Formula; Space group; Method; Density of states within about 0.4 eV of the Fermi level [states/eV per atom]; Highest zone-centre vibration of the computed cell [cm⁻¹]
SrFeCoP2; I-4m2; HSE06 hybrid DFT; 0.265; 420.9